formula; space group; case; theory; net spin on all the C atoms [electrons]; net spin on all the O atoms [electrons]; net spin on all the Si atoms [electrons]
4H-SiC; P63mc; O on C's site next to O on C's site, 4H polytype, charge -1, spin 1/2, on the hexagonal site of C and the hexagonal site of C, about C1 symmetry; PBEsol on HSE06 geometries; 0.30; 0.03; 0.67